First-principles data

clean anatase TiO2(101) surface, ordered monolayer of the amine C12H27N (R-NH2 → RNH2*, R = dodecyl), coverage 5.17 molecules nm⁻², 2 per surface cell; rev-vdW-DF2 (remark: this kind of calculation missed its lab check; such changes were mostly too negative); work function shift ΔΦ on coating (vacuum-level step, excluding band bending): -2.89 eV
Cu(111) (clean surface), ordered monolayer of the amine C4H11N (R-NH2 → RNH2*, R = butyl), coverage 3.64 molecules nm⁻², 1 per surface cell; BEEF-vdW on rev-vdW-DF2 geometries (remark: this kind of calculation missed its lab check; such changes were mostly too negative); work function difference (coated minus uncoated): -2.35 eV
pristine α-Al2O3(0001), ordered monolayer of the alcohol C18H38O (R-OH → RO* + H*, R = octadecyl, H* on a surface anion), coverage 3.41 molecules nm⁻², 2 per surface cell; BEEF-vdW on rev-vdW-DF2 geometries (remark: this kind of calculation missed its lab check; such changes were mostly too negative); work function shift ΔΦ on coating (vacuum-level step, excluding band bending): 0.34 eV
bare monoclinic HfO2(-111), ordered monolayer of the carboxylic acid C12H24O3 (R-COOH → RCOO* + H*, R = 11-hydroxyundecyl, H* on a surface anion), 4.58 molecules per nm², 2 per cell; BEEF-vdW on rev-vdW-DF2 geometries (remark: this kind of calculation missed its lab check; such changes were mostly too negative); work function shift ΔΦ on coating (vacuum-level step, excluding band bending): -0.40 eV
Ru(0001) (clean surface), ordered monolayer of the thiol C10H5F17S (R-SH → RS* + ½ H2, R = 1H,1H,2H,2H-perfluorodecyl), coverage 2.65 molecules nm⁻², 1 per surface cell; optB88-vdW on rev-vdW-DF2 geometries (remark: this kind of calculation missed its lab check; such changes were mostly too negative; noisy by about 0.05 eV); work function difference (coated minus uncoated): -0.99 eV
hydrogen-terminated silicon (111) surface with a single hydrogen atom on every outermost silicon atom, ordered monolayer of the alkene C4H8 (Si-H* + R-CH=CH2 → Si-CH2CH2R*, R = ethyl), coverage 5.21 molecules nm⁻², 2 per surface cell; optB88-vdW on rev-vdW-DF2 geometries (remark: this kind of calculation missed its lab check; such changes were mostly too negative); work function shift ΔΦ on coating (vacuum-level step, excluding band bending): -0.90 eV
Au(111) (clean surface), ordered monolayer of the phosphonic acid C12H27O3P (R-PO(OH)2 → RPO3* + H2, R = dodecyl), coverage 3.43 molecules nm⁻², 1 per surface cell; BEEF-vdW on rev-vdW-DF2 geometries (remark: this kind of calculation missed its lab check; such changes were mostly too negative; without the herringbone reconstruction); work function difference (coated minus uncoated): 0.23 eV
Mo(110) (clean surface), ordered monolayer of the thiol C18H38S (R-SH → RS* + ½ H2, R = octadecyl), coverage 3.58 molecules nm⁻², 1 per surface cell; rev-vdW-DF2 (remark: this kind of calculation missed its lab check; such changes were mostly too negative); work function difference (coated minus uncoated): -1.62 eV
WO3(001) (monoclinic, clean surface), ordered monolayer of the sulfonic acid C10H5F17O3S (R-SO3H → RSO3* + H*, R = 1H,1H,2H,2H-perfluorodecyl, H* on a surface anion), coverage 1.84 molecules nm⁻², 1 per surface cell; rev-vdW-DF2 (remark: this kind of calculation missed its lab check; such changes were mostly too negative; protons moved, so the layer isn't quite the equation's product); work function shift ΔΦ on coating (vacuum-level step, excluding band bending): -0.66 eV
clean (111) facet of Cu2O, ordered monolayer of the carboxylic acid C7H5F9O2 (R-COOH → RCOO* + H*, R = 1H,1H,2H,2H-perfluorohexyl, H* on a surface anion), coverage 1.61 molecules nm⁻², 1 per surface cell; r2SCAN+rVV10 on rev-vdW-DF2 geometries (remark: this kind of calculation missed its lab check; such changes were mostly too negative; a non-stoichiometric surface may be more stable; includes a rearrangement of the surface); work function shift ΔΦ on coating (vacuum-level step, excluding band bending): -0.59 eV
Ta(110) (clean surface), ordered monolayer of the phosphonic acid C12H27O3P (R-PO(OH)2 → RPO3H* + ½ H2, R = dodecyl), coverage 5.21 molecules nm⁻², 2 per surface cell; rev-vdW-DF2 (remark: this kind of calculation missed its lab check; such changes were mostly too negative); work function difference (coated minus uncoated): -2.72 eV
clean (100) facet of TiN, ordered monolayer of the phosphonic acid C2H7O3P (R-PO(OH)2 → RPO3H* + ½ H2, R = ethyl), coverage 4.48 molecules nm⁻², 2 per surface cell; rev-vdW-DF2 (remark: this kind of calculation missed its lab check; such changes were mostly too negative); work function difference (coated minus uncoated): 0.39 eV
ZrO2(-111) (monoclinic, clean surface), ordered monolayer of the carboxylic acid C13H26O2 (R-COOH → RCOO* + H*, R = dodecyl, H* on a surface anion), coverage 2.25 molecules nm⁻², 1 per surface cell; r2SCAN+rVV10 on rev-vdW-DF2 geometries (remark: this kind of calculation missed its lab check; such changes were mostly too negative); work function shift ΔΦ on coating (vacuum-level step, excluding band bending): -0.70 eV
W(110) (clean surface), ordered monolayer of the carboxylic acid C7H6O2 (R-COOH → RCOO* + ½ H2, R = phenyl), coverage 3.54 molecules nm⁻², 1 per surface cell; optB88-vdW on rev-vdW-DF2 geometries (remark: this kind of calculation missed its lab check; such changes were mostly too negative; noisy by about 0.05 eV; a carboxylate has bent over, and binds through its carbon too); work function difference (coated minus uncoated): -0.61 eV
Ag(111) (clean surface), ordered monolayer of the carboxylic acid C13H26O2 (R-COOH → RCOO* + ½ H2, R = dodecyl), coverage 3.97 molecules nm⁻², 2 per surface cell; BEEF-vdW on rev-vdW-DF2 geometries (remark: this kind of calculation missed its lab check; such changes were mostly too negative); work function difference (coated minus uncoated): -0.20 eV